- amorphous SiO2 with 4.1 OH per nm², reaction O-H* + Ru(EtCp)2 → O-Ru(EtCp)* + EtCpH (Ru(EtCp)2 = bis(ethylcyclopentadienyl)ruthenium) at a full inhibitor layer of (tert-butyl)(dimethylamino)dimethylsilane (bound by SiMe2(tBu)(NMe2) + H* → SiC6H15* + C2H7N; 2.1 per nm²), 1.45 nm² cell, gas at 10 Pa: transition-state theory on ωB97M-V//r2SCAN+rVV10 (remark: not checked against measurements; an unconfirmed saddle; one patch of a glass that a learned potential made; the slab has a lower form; with estimated vibrations) Arrhenius activation energy referenced to the adsorbed state at 250 °C 2.53 eV, log10 of the first-order rate constant for reaction of the adsorbed species, in s⁻¹, at 250 °C -13.3, base-10 logarithm of the reverse rate coefficient in s⁻¹ at 250 °C 12.0, log10 of the reactive sticking probability at 250 °C -23.5
- clean Cu(111), reaction [C6H5FN]* + HfCl4 → Cl* + [C6H5FN]HfCl3 at a full inhibitor layer of FC6H4NH2 (bound by FC6H4NH2 → C6H5NF* + ½ H2; 5.4 per nm²), less one molecule per cell,, 10 Pa gas pressure, 1.48 nm² cell: transition-state theory on rev-vdW-DF2//r2SCAN+rVV10 (remark: not checked against measurements; a lower path may exist; from a constrained structure, not a true saddle; the top may be a constrained point on the way into the layer; with estimated vibrations) Arrhenius activation energy referenced to the adsorbed state at 250 °C 1.58 eV, log10 of the first-order rate constant for reaction of the adsorbed species, in s⁻¹, at 250 °C -1.8, log10 of the reactive sticking probability at 250 °C -15.8
- hydroxylated w-ZnO(0001) with 5.6 bridging OH nm⁻², reaction SiMe3(NMe2) → SiMe3* + NMe2* (SiMe3(NMe2) = (dimethylamino)trimethylsilane), 10 Pa gas pressure, 1.08 nm² cell: transition-state theory on HSE06-D3(BJ)//r2SCAN+rVV10 (remark: r2SCAN+rVV10 missed its lab check on sticking probabilities; a lower path may exist; an unconfirmed saddle; includes a rearrangement of the surface; the polar slab has an unscreened field; the saddle may be that of another motion; with estimated vibrations) Arrhenius activation energy referenced to the adsorbed state at 250 °C 0.60 eV, log10 of the first-order rate constant for reaction of the adsorbed species, in s⁻¹, at 250 °C 5.9, log10 of the gross forward rate per site in s⁻¹ at 250 °C, not corrected for the reverse reaction -0.9
- bare TiN(100), reaction Ru(acac)2(CO)2 → C12H13O6Ru* + H* (by C-H scission, with the H going to the surface's N; Ru(acac)2(CO)2 = bis(acetylacetonato)dicarbonylruthenium) at a full inhibitor layer of aniline (bound by aniline → C6H6N* + ½ H2; 4.5 per nm²), 1.78 nm² cell, gas at 10 Pa: transition-state theory on r2SCAN+rVV10 (remark: not checked against measurements; from a constrained structure, not a true saddle; with estimated vibrations) Arrhenius activation energy referenced to the adsorbed state at 250 °C 3.95 eV, log10 of the prefactor of the reaction from the adsorbed state in s⁻¹ at 250 °C 9.7, log10 of the first-order rate constant for reaction of the adsorbed species, in s⁻¹, at 250 °C -28.4, log10 of the reactive sticking probability at 250 °C -42.1
- Si(100)-(2×1), with one H on each dimer atom, reaction Si-H* + Hf(OiPr)4 → Si-OiPr* + HfH(OiPr)3 (Hf(OiPr)4 = tetraisopropoxohafnium), 2.36 nm² cell, gas at 10 Pa: transition-state theory on optB88-vdW//r2SCAN+rVV10 (remark: r2SCAN+rVV10 missed its lab check on sticking probabilities) Arrhenius activation energy referenced to the adsorbed state at 250 °C 0.94 eV, log10 of the first-order rate constant for reaction of the adsorbed species, in s⁻¹, at 250 °C 2.8, base-10 logarithm of the reverse rate coefficient in s⁻¹ at 250 °C 7.2, log10 of the reactive sticking probability at 250 °C -7.5
- Ru(0001)-(2×2)-O (0.25 ML, hcp sites), reaction [C4H9S]* + MoO2Cl2 → Cl* + [C4H9S]MoO2Cl at a full inhibitor layer of butanethiol (bound by BuSH → C4H9S* + ½ H2; 5.7 per nm²), 10 Pa gas pressure, 1.76 nm² cell: transition-state theory on rev-vdW-DF2//r2SCAN+rVV10 (remark: not checked against measurements; from a constrained structure, not a true saddle; the top may be a constrained point on the way into the layer; with estimated vibrations) Arrhenius activation energy referenced to the adsorbed state at 400 °C 2.60 eV, log10 of the first-order rate constant for reaction of the adsorbed species, in s⁻¹, at 400 °C -6.6, base-10 logarithm of the reverse rate coefficient in s⁻¹ at 400 °C 6.1, log10 of the reactive sticking probability at 400 °C -20.4
- a-HfO₂ with an OH site density of 6.7 sites/nm², reaction [C2H5S2]* + HfCl4 → Cl* + [C2H5S2]HfCl3 at a full inhibitor layer of 1,2-ethanedithiol (bound by ethanedithiol + OH* → C2H5S2* + H2O; 3.3 per nm²), 10 Pa gas pressure, 1.19 nm² cell: transition-state theory on optB88-vdW//r2SCAN+rVV10 (remark: not checked against measurements; an unconfirmed saddle; one patch of a glass that a learned potential made; with estimated vibrations) Arrhenius activation energy referenced to the adsorbed state at 250 °C 0.56 eV, log10 of the first-order rate constant for reaction of the adsorbed species, in s⁻¹, at 250 °C 7.8, base-10 logarithm of the reverse rate coefficient in s⁻¹ at 250 °C 7.7, log10 of the reactive sticking probability at 250 °C -0.1
- disordered RuO2 layer on Ru(0001), with 3.8 OH per nm² (a model of ruthenium's native oxide), reaction C4H12NOSi* + H2 → C4H13NOSi + H* at a full inhibitor layer of bis(dimethylamino)dimethylsilane (bound by SiMe2(NMe2)2 + H* → SiC4H12N* + C2H7N; 1.9 per nm²), 1.57 nm² cell, gas at 10 Pa: transition-state theory on optB88-vdW//r2SCAN+rVV10 (remark: r2SCAN+rVV10 missed its lab check on layers' densities and losses; its electronic state is in doubt; one patch of a glass that a learned potential made; the reference surface relaxed to a lower form; the surface rearranged as it relaxed) Arrhenius activation energy referenced to the adsorbed state at 250 °C 0.30 eV, log10 of the first-order rate constant for reaction of the adsorbed species, in s⁻¹, at 250 °C 8.8, base-10 logarithm of the reverse rate coefficient in s⁻¹ at 250 °C 7.5, −k_B d ln k_des/d(1/T) of the gaseous product at 250 °C 1.52 eV, base-10 logarithm of the product desorption rate constant in s⁻¹ at 250 °C 4.6, log10 of the reactive sticking probability at 250 °C -7.2
- amorphous Si3N4 with 4.3 NH2 and 4.3 NH per nm², reaction N-H* + Ru(acac)2(CO)2 → N-Ru(acac)(CO)2* + Hacac (Ru(acac)2(CO)2 = bis(acetylacetonato)dicarbonylruthenium), 2.33 nm² cell, gas at 10 Pa: transition-state theory on ωB97M-V//r2SCAN+rVV10 (remark: r2SCAN+rVV10 missed its lab check on sticking probabilities; its edge-sharing tetrahedra may be unusually reactive; one patch of a glass that a learned potential made; the saddle may be that of another motion; the slab has a lower form) Arrhenius activation energy referenced to the adsorbed state at 250 °C 1.42 eV, log10 of the first-order rate constant for reaction of the adsorbed species, in s⁻¹, at 250 °C -1.2, base-10 logarithm of the reverse rate coefficient in s⁻¹ at 250 °C 10.9, log10 of the reactive sticking probability at 250 °C -12.5
- bare W(110), reaction HfCp2Me2 → Hf(C5H5)2Me* + Me* (HfCp2Me2 = bis(cyclopentadienyl)dimethylhafnium) at a full inhibitor layer of butanethiol (bound by BuSH → C4H9S* + ½ H2; 6.1 per nm²), less one molecule per cell,, 1.48 nm² cell, gas at 10 Pa: transition-state theory on optB88-vdW//r2SCAN+rVV10 (remark: not checked against measurements; from a constrained structure, not a true saddle; the reference layer relaxed to a lower form; with estimated vibrations) Arrhenius activation energy referenced to the adsorbed state at 250 °C 4.25 eV, log10 of the first-order rate constant for reaction of the adsorbed species, in s⁻¹, at 250 °C -30.9, log10 of the reactive sticking probability at 250 °C -42.3
- GaN(0001), with OH on three in four of the top Ga atoms and H2O on the rest, reaction O-H* + HfCl4 → O-HfCl3* + HCl, 1.05 nm² cell, gas at 10 Pa: transition-state theory on r2SCAN+rVV10 (remark: this method missed its lab check on sticking probabilities; a lower path may exist; includes a surface proton's move; other bonds change too; the polar slab has an unscreened field; the slab has a lower form) Arrhenius activation energy referenced to the adsorbed state at 250 °C 0.26 eV, log10 of the prefactor of the reaction from the adsorbed state in s⁻¹ at 250 °C 12.4, log10 of the first-order rate constant for reaction of the adsorbed species, in s⁻¹, at 250 °C 9.9
- w-CoO(0001) with a bridging OH density of 5.7 × 10¹⁴ cm⁻² (Co native oxide model), reaction C3H9OSi* + H2O → C3H10OSi + OH* at a full inhibitor layer of (dimethylamino)trimethylsilane (bound by SiMe3(NMe2) + H* → SiC3H9* + C2H7N; 2.8 per nm²), 10 Pa gas pressure, 1.40 nm² cell: transition-state theory on optB88-vdW//r2SCAN+rVV10 (remark: r2SCAN+rVV10 missed its lab check on layers' densities and losses; a higher saddle may lie on the way; includes a rearrangement of the surface; the saddle may be that of another motion; the top comes before the co-reactant splits; this method nearly closes the oxide's gap) Arrhenius activation energy referenced to the adsorbed state at 250 °C 0.77 eV, log10 of the first-order rate constant for reaction of the adsorbed species, in s⁻¹, at 250 °C 5.4
- bare Mo(110), reaction MoF6 → MoF4* + F* + F* at a full inhibitor layer of butanal (bound by butanal → C4H7O* + ½ H2; 5.9 per nm²), less one molecule per cell,, 1.54 nm² cell, gas at 10 Pa: transition-state theory on r2SCAN+rVV10 (remark: not checked against measurements; from a constrained structure, not a true saddle; the adsorbed precursor is ionized, so this holds only at about one per cell; the inhibitors move aside, over an unknown barrier; the rate leaves out the wait in a deeper state, so may be far too fast; the top may be a constrained point on the way into the layer; with estimated vibrations) Arrhenius activation energy referenced to the adsorbed state at 400 °C 0.47 eV, log10 of the prefactor of the reaction from the adsorbed state in s⁻¹ at 400 °C 12.2, log10 of the first-order rate constant for reaction of the adsorbed species, in s⁻¹, at 400 °C 8.6
- Ge(100) (2×1) reconstructed surface with every dimer atom capped by one H, reaction Ge-H* + AsH3 → Ge-AsH2* + H2, 10 Pa gas pressure, 1.28 nm² cell: transition-state theory on HSE06-D3(BJ)//r2SCAN+rVV10 (remark: r2SCAN+rVV10 missed its lab check on sticking probabilities; a lower path may exist) Arrhenius activation energy referenced to the adsorbed state at 250 °C 1.92 eV, log10 of the first-order rate constant for reaction of the adsorbed species, in s⁻¹, at 250 °C -6.3, base-10 logarithm of the reverse rate coefficient in s⁻¹ at 250 °C -10.8, log10 of the reactive sticking probability at 250 °C -18.3
- clean (001) surface of C54-TiSi₂, reaction C5H4N* + H2O → pyridine + OH* at a full inhibitor layer of pyridine (bound by pyridine → C5H4N* + H*; 3.8 per nm²), 10 Pa gas pressure, 1.57 nm² cell: transition-state theory on rev-vdW-DF2//r2SCAN+rVV10 (remark: r2SCAN+rVV10 missed its lab check on layers' densities and losses; the slab has a lower form) Arrhenius activation energy referenced to the adsorbed state at 250 °C 0.60 eV, log10 of the first-order rate constant for reaction of the adsorbed species, in s⁻¹, at 250 °C 7.6, log10 of the reactive sticking probability at 250 °C -5.8
- amorphous WO3 with 4.1 OH per nm² (a model of tungsten's native oxide), carrying the product of O-H* + Ru(acac)2(CO)2 → O-Ru(acac)(CO)2* + Hacac, reaction Ru(acac)(CO)2* + H2 → RuH(CO)2* + Hacac, 1.46 nm² cell, gas at 10 Pa: transition-state theory on r2SCAN+rVV10 (remark: not checked against measurements; a lower path may exist; one patch of a glass that a learned potential made; the precursor's own reaction is doubtful) Arrhenius activation energy referenced to the adsorbed state at 250 °C 1.45 eV, log10 of the prefactor of the reaction from the adsorbed state in s⁻¹ at 250 °C 10.7, log10 of the first-order rate constant for reaction of the adsorbed species, in s⁻¹, at 250 °C -3.3, base-10 logarithm of the reverse rate coefficient in s⁻¹ at 250 °C 1.7, log10 of the reactive sticking probability at 250 °C -16.9
- amorphous TiO2 with 4.1 OH per nm², carrying the product of O-H* + Ru(C6H6)(chd) → O-Ru(C6H6)(chd·H)*, reaction Ru(C6H6)(chd·H)* + H2 → RuH(C6H6)* + chd·H2, 1.46 nm² cell, gas at 10 Pa: transition-state theory on r2SCAN+rVV10 (remark: not checked against measurements; a lower path may exist; one patch of a glass that a learned potential made) Arrhenius activation energy referenced to the adsorbed state at 250 °C 1.08 eV, log10 of the prefactor of the reaction from the adsorbed state in s⁻¹ at 250 °C 13.0, log10 of the first-order rate constant for reaction of the adsorbed species, in s⁻¹, at 250 °C 2.6, base-10 logarithm of the reverse rate coefficient in s⁻¹ at 250 °C 9.2, log10 of the reactive sticking probability at 250 °C -10.3
- amorphous MoO₃, OH coverage 4.1 nm⁻² (native MoOx model), reaction Ru(EtCp)2 → C14H17Ru* + H* (by C-H scission; Ru(EtCp)2 = bis(ethylcyclopentadienyl)ruthenium) at a full inhibitor layer of bis(dimethylamino)dimethylsilane (bound by SiMe2(NMe2)2 + H* → SiC4H12N* + C2H7N; 2.0 per nm²), less one molecule per cell,, 10 Pa gas pressure, 1.46 nm² cell: transition-state theory on HSE06-D3(BJ)//r2SCAN+rVV10 (remark: not checked against measurements; from a constrained structure, not a true saddle; one patch of a glass that a learned potential made; the adsorbed precursor is ionized, so this holds only at about one per cell; with estimated vibrations) Arrhenius activation energy referenced to the adsorbed state at 250 °C 0.98 eV, log10 of the first-order rate constant for reaction of the adsorbed species, in s⁻¹, at 250 °C 4.2, log10 of the gross forward rate per site in s⁻¹ at 250 °C, not corrected for the reverse reaction -2.6
- amorphous Ta₂O₅ (4.7 OH/nm²) after O-H* + RuCpEt(CO)2 → O-Ru(C₅H₅)(CO)₂* + C₂H₆, reaction Ru(C5H5)(CO)2* + H2 → RuH(C5H5)(CO)2* + H* (with that H on an atom that held the fragment, and then RuC7H6O2 leaves to the gas), 10 Pa gas pressure, 1.27 nm² cell: transition-state theory on r2SCAN+rVV10 (remark: not checked against measurements; one patch of a glass that a learned potential made; the slab has a lower form) Arrhenius activation energy referenced to the adsorbed state at 250 °C 1.28 eV, log10 of the prefactor of the reaction from the adsorbed state in s⁻¹ at 250 °C 11.6, log10 of the first-order rate constant for reaction of the adsorbed species, in s⁻¹, at 250 °C -0.8, base-10 logarithm of the reverse rate coefficient in s⁻¹ at 250 °C -1.9, −k_B d ln k_des/d(1/T) of the gaseous product at 250 °C 0.93 eV, log10(ν_des / s⁻¹) of the gaseous product at 250 °C 18.7
- clean amorphous Al₂O₃, reaction RuCp2 → Ru(C5H5)* + C5H5* (RuCp2 = bis(cyclopentadienyl)ruthenium), 10 Pa gas pressure, 1.11 nm² cell: transition-state theory on HSE06-D3(BJ)//r2SCAN+rVV10 (remark: r2SCAN+rVV10 missed its lab check on sticking probabilities; a lower path may exist; includes a rearrangement of the surface; one patch of a glass that a learned potential made) Arrhenius activation energy referenced to the adsorbed state at 250 °C 2.61 eV, log10 of the first-order rate constant for reaction of the adsorbed species, in s⁻¹, at 250 °C -11.1, log10 of the gross forward rate per site in s⁻¹ at 250 °C, not corrected for the reverse reaction -13.1
- bare NiSi(010) slab cut from the Pnma cell with b as its shortest edge, reaction Mo(CO)6 → Mo(CO)5* + CO*, 10 Pa gas pressure, 1.13 nm² cell: transition-state theory on optB88-vdW//r2SCAN+rVV10 (remark: r2SCAN+rVV10 missed its lab check on sticking probabilities; a lower path may exist; the slab has a lower form) Arrhenius activation energy referenced to the adsorbed state at 250 °C 0.89 eV, log10 of the first-order rate constant for reaction of the adsorbed species, in s⁻¹, at 250 °C 6.4, base-10 logarithm of the reverse rate coefficient in s⁻¹ at 250 °C -1.9, log10 of the gross forward rate per site in s⁻¹ at 250 °C, not corrected for the reverse reaction 0.7
- OH-terminated hexagonal La₂O₃(0001) at a coverage of 10.0 OH nm⁻², reaction Ru(dmbd)(CO)3 → RuC9H10O3* (in which the surface's O-H bond parts; Ru(dmbd)(CO)3 = tricarbonyl(2,3-dimethylbutadiene)ruthenium), 10 Pa gas pressure, 1.20 nm² cell: transition-state theory on optB88-vdW//r2SCAN+rVV10 (remark: r2SCAN+rVV10 missed its lab check on sticking probabilities; the slab has a lower form; the surface has many forms, and lower ones may exist) Arrhenius activation energy referenced to the adsorbed state at 250 °C 0.55 eV, log10 of the first-order rate constant for reaction of the adsorbed species, in s⁻¹, at 250 °C 6.2, base-10 logarithm of the reverse rate coefficient in s⁻¹ at 250 °C 5.6, log10 of the gross forward rate per site in s⁻¹ at 250 °C, not corrected for the reverse reaction 0.1
- bare Pt(111), reaction Ru(EtCp)(dmpd) → C14H19Ru* + H* (by C-H scission; Ru(EtCp)(dmpd) = (2,4-dimethylpentadienyl)(ethylcyclopentadienyl)ruthenium), 1.07 nm² cell, gas at 10 Pa: transition-state theory on r2SCAN+rVV10 (remark: this method missed its lab check on sticking probabilities; a higher saddle may lie on the way; crowded by its periodic images; its electronic state is in doubt; the adsorbed molecule has a nearly broken bond) Arrhenius activation energy referenced to the adsorbed state at 250 °C 0.84 eV, log10 of the prefactor of the reaction from the adsorbed state in s⁻¹ at 250 °C 13.7, log10 of the first-order rate constant for reaction of the adsorbed species, in s⁻¹, at 250 °C 5.6